DFT results

We ran DD-PBE0 on HSE06 geometries on interstitial H next to interstitial N in monoclinic HfO2 in P21/c (charge +1, spin 1/2, about C1 symmetry, nucleus: O with 1 N at 1.35 Å and 3 Hf at 2.17 to 2.33 Å, 1.35 Å from the atom with the most spin) (remark: this charge is never the stable one) and found that its isotropic ¹⁷O hyperfine constant A_iso is -19.1 MHz, its ¹⁷O dipolar hyperfine coupling T (A∥ = a_iso + 2T) is -33.0 MHz, its ¹⁷O NQCC is -11.0 MHz and its net unpaired spin inside the atomic Voronoi polyhedron is 0.172 electrons.
When the (Mg_Si + F_O) complex in quartz (silicon dioxide) in P3221 (charge 0, spin 1/2, about C1 symmetry, nucleus: O with 1 Si at 1.67 Å and 1 Mg at 1.99 Å, with the most spin) is calculated with PBEsol on HSE06 geometries (remark: HSE06, which gave the structure, may spread the hole too far), the isotropic ¹⁷O hyperfine constant A_iso is -16.7 MHz, the ¹⁷O dipolar hyperfine coupling T (A∥ = a_iso + 2T) is -81.5 MHz, the ¹⁷O NQCC is -8.09 MHz and the net unpaired spin inside the atomic Voronoi polyhedron is 0.558 electrons.